Calculated properties

amorphous indium-gallium oxide (2:1 In:Ga), O atom (neighbours Ga at 1.88 Å (which has 5 O), In at 2.03 Å (4 O), In at 2.28 Å (6 O), In at 2.31 Å (6 O); 3.87 Å from the defect) at an O vacancy (charge +2; the missing O was bonded to 2 In and 1 Ga; nearest metals Ga at 2.0 Å, In at 2.0 Å, In at 2.5 Å, In at 3.4 Å and In at 3.4 Å), convolved with a 1 eV broadening function, energies calibrated on the observed peak of ZnO | LAK with a full core hole on r2SCAN geometries (remark: not checked against measurements; a learned potential made the glass) | X-ray absorption cross-section σ at O K-edge peak 1 of 4: 0.76 Mb | cross section at the 2nd of 4 maxima in the O K-edge NEXAFS: 0.68 Mb | σ_peak (O K-edge XAS, peak 3 of 4): 0.89 Mb | maximum cross-section of the 4th of 4 peaks in the O K-edge absorption spectrum: 0.62 Mb
Si substituting for Ti at the Σ3 (112)[1-10] symmetric tilt grain boundary in rock-salt TiN, on the Ti site under the strongest compression, 1 solute/0.88 nm² | r²SCAN (remark: not checked against measurements) | solute segregation energy, referenced to a substitutional site in bulk TiN (negative values favour segregation): -0.50 eV
unfunctionalized MgO(100), ordered monolayer of the alcohol C8H18O (R-OH → RO* + H*, R = octyl, H* on a surface anion), surface density 3.25 molecules per nm², 2 in each cell | optB88-vdW on rev-vdW-DF2 geometries (remark: this kind of calculation missed its lab check; such changes were mostly too negative; protons moved, so the layer isn't quite the equation's product) | coating-induced vacuum level shift without band bending: -0.11 eV
gaseous Ti(OMe)4(SMe2)⁻, doublet, anion of: (dimethyl sulfide)tetramethoxotitanium | ωB97X-D3(BJ) | zero-point vibrational energy: 6.583 eV